With r2SCAN+rVV10, we obtain for SrCu2O3 in Cmmm, #65 a N(E) within ~0.4 eV of E_F of 0.304 states/eV per atom.
With MACE-MPA-0 (machine-learned potential), we obtain for the (010) surface plane of W4Mo2C3 in Cm, #8 (thickness t = 13.5 Å) a γ_surf of 3.32 J/m^2.
Calculations on the (100) surface plane of Sn2GeSi in Ama2, #40 (8.5-Å-thick slab passivated with hydrogen) with DFT-PBEsol yield a VBM depth below vacuum of 4.52 eV.
Calculations on a neutral interstitial O atom in Sc5Pd4Si6 in C2/m, #12 (simulation box of 30 atoms) with DFT-HSE06 yield a N(E) within ~0.4 eV of E_F of 0.229 states/eV per atom.
With DFT-HSE06, we obtain for Zn substituting for Pd (12-fold site) in Pd5InSb in P4/mmm (1 in 20) a N(E) within ~0.4 eV of E_F of 0.257 states/eV per atom.
With DFT-PBEsol, we obtain for Ca substituting for K in KNbO3 in P4mm (25% Ca) (remark: doubtful) a total spin moment m_s of the cell of 0.247 Bohr magnetons and a largest single-site spin moment (m_max) of 0.035 Bohr magnetons.
Calculations on Hf3ZrRu4 in Pmmm, #47 with OFR2 yield a N(E) within ~0.4 eV of E_F of 0.285 states/eV per atom.
Calculations on Sb substituting for Cu (site 2 of 2) in Cu3AsSe4 in I-42m (1 in 12) with optPBE-vdW yield a substitution energy E_sub of 0.82 eV.
Calculations on Cl substituting for Br (next to 1 Pd) in Cs2PdHgBr6 in I4/mmm, #139 (sublattice concentration 1/24) with PBE0 yield a calculated largest energy gap near the Fermi level of 3.257 eV and a calculated energy of the lowest unoccupied state relative to the highest occupied state of 3.257 eV.
Calculations on Mg2VO3 in C2/m with DFT-PBEsol yield a largest single-site spin moment (m_max) of 2.005 Bohr magnetons.
Calculations on WRh in P4/mmm, #123 with PBEsol+DMFT yield a largest paramagnetic-state d-shell local moment at long times of 0.044 Bohr magnetons, a maximum equal-time d-shell moment of 1.266 Bohr magnetons and a mass enhancement factor of 1.042.
Calculations on Zr2Ni4InGa in P-3m1, #164 with SOGGA (remark: doubtful: it includes the strain energy of another functional's geometry) yield a heat of formation of -0.51 eV atom⁻¹.
With DFT-PBEsol, we obtain for BaMnP2S8 in P-3, #147 an orientationally averaged effective hole mass (harmonic average) of 0.820 m_e, a Hill shear modulus of 29.00 GPa, an E_Hill of 68.74 GPa, a c11 of 91.07 GPa, a c12 of 16.94 GPa and a c13 of 18.01 GPa.
Calculations on Cd3HgS4 in Amm2, #38 with TM yield a calculated band gap of 0.91 eV.
Calculations on the (10-11) surface plane of Hf10Ga6C in P-31m, #162 (thickness t = 8.7 Å) with DFT-HSE06 (remark: doubtful: it includes the strain energy of another functional's geometry) yield a γ_surf of 2.08 J/m^2.
With HLE16, we obtain for the (010) surface of CdHg4Te5 in Imm2 (11.5 Å film) an EA of 5.25 eV.
Calculations on the (001) surface plane of Mg4In4Sn in I4/mmm, #139 (thickness t = 4.4 Å) with PBEsol+D3(BJ) yield an E_vac − E_F of 3.75 eV.
With r2SCAN+D3(BJ)+SOC, we obtain for the (110) surface plane of Nb2Ru3Al in P4/mmm, #123 (thickness t = 6.6 Å) a γ_surf of 2.69 J/m^2.
Calculations on the neutral O vacancy (site 6 of 7) in Sr3LaTaAl3O12 in Amm2, #38 (simulation box of 40 atoms) with DFT-r2SCAN yield an avg. 1NN radial relaxation around the defect (+ outward, − inward) of 0.261 Å and a maximum displacement of a host atom from its unrelaxed position of 0.267 Å.
Calculations on the neutral Zr vacancy in Zr3PdNiCuAl3 in P-6, #174 (simulation box of 27 atoms) with DFT-r2SCAN yield an avg. 1NN radial relaxation around the defect (+ outward, − inward) of -0.029 Å and a maximum displacement of a host atom from its unrelaxed position of 0.113 Å.
Calculations on a two-dimensional (2D) nanosheet of Hf3PtS4Te4 in P2/m, #10 (number of layers: 1) with HSE06+D3(BJ) yield a N(E) within ~0.2 eV of E_F of 0.211 states/eV per atom.
Calculations on the (110) surface of YbPb in P4/mmm (7.5 Å film) with DFT-PBEsol yield a γ_surf of 0.69 J/m^2.
Calculations on the (010) surface plane of Au4Al in Cmmm, #65 (thickness t = 19.5 Å) with DFT-r2SCAN yield a mean nearest-neighbour distance of 2.595 Å, a geometric slab thickness excluding atomic radii of 17.76 Å and a minimum interatomic distance of 2.562 Å.
Calculations on the (101) surface plane of CoPd4Al5 in P4/mmm, #123 (thickness t = 5.8 Å) with DFT-r2SCAN (remark: doubtful) yield a γ_surf of 1.96 J/m^2.
Calculations on the neutral W vacancy (next to 6 Mo and 2 Nb) in NbW6Mo5 in Immm, #71 (pure-element reservoirs, 24-atom supercell) with DFT-PBEsol yield a ΔE_f of 3.31 eV.
With HISS, we obtain for YScAl2N4 in R3m, #160 a calculated band gap of 1.86 eV.
With DFT-PBEsol, we obtain for the (0001) surface plane of Ti3AsSe3 in P6_3/m, #176 (thickness t = 7.0 Å) a VBM depth below vacuum of 4.49 eV.
With PET-OMAD-S+D3(BJ) (machine-learned potential), we obtain for a two-dimensional (2D) nanosheet of CaZnAsCl in R-3m, #166 (2L) an energy of cleavage of 0.40 J/m^2.
With DFT-r2SCAN, we obtain for BeCd4SSe4 in R3m, #160 a heat of formation of -0.74 eV atom⁻¹.
With DFT-r2SCAN, we obtain for TiV5Sb2 in P-4m2, #115 an a of 4.958 Å and a unit-cell edge length c of 4.949 Å.
Calculations on Ti substituting for Al (site 1 of 2) in barium aluminum tantalate (Ba2AlTaO6) in R-3m, #166 (sublattice concentration 1/4) with DFT-PBEsol yield a calculated largest energy gap near the Fermi level of 2.415 eV and a calculated energy of the lowest unoccupied state relative to the highest occupied state of 0.000 eV.
With DFT-PBEsol, we obtain for S substituting for N in ZnHfN2 in I-42d, #122 (sublattice concentration 1/16) a substitution energy E_sub of 1.17 eV.